Calculated properties

Formula	Space group	Case	Functional	Remark	Result
Mn<sub>2</sub>CuIn	F-43m, cubic	-	PBEsol	-	cell volume per atom 14.2 Å³/atom
Hf<sub>2</sub>Pt<sub>2</sub>GaBi	P-4m2, tetragonal	-	GW (G₀W₀@HSE06)	-	theoretical E<sub>gap</sub> 0.81 eV
Hf<sub>2</sub>ReMn<sub>3</sub>	R-3m, rhombohedral	-	r2SCAN	-	bulk modulus B 177 GPa
LaYCu<sub>2</sub>O<sub>4</sub>	P-3m1, trigonal	-	SevenNet-l3i5 (machine-learned potential)	without LO-TO splitting	ω<sub>max</sub>(Γ) 715 cm⁻¹
C<sub>8</sub>H<sub>7</sub>BrO<sub>2</sub>	P-1, triclinic	at 4 GPa	HSE06+D3(BJ)	doubtful: the cell isn't fully relaxed	theoretical direct gap E<sub>g</sub>,dir 3.101 eV; hole effective mass (harmonic mean over directions) 1.972 m0
CaAl<sub>2</sub>As<sub>2</sub>	R-3m, rhombohedral	+5.4% shear strain between [1-100] and [11-20]	r2SCAN	-	theoretical direct gap E<sub>g</sub>,dir 1.254 eV
IrNiP	P4/nmm, tetragonal	-	TM	-	theoretical E<sub>gap</sub> 0.00 eV
ordered Rh<sub>5</sub>Sn<sub>0.5</sub>Ge<sub>2.5</sub>	Pm, monoclinic	-3% biaxial strain in the (001) plane	r2SCAN	-	cell volume per atom 14.2 Å³/atom